[WC] NbTiCrN3 [P-3m1], uniaxial strain ε = +3.6% along [0001]: magnetization M = 0.36 μB per atom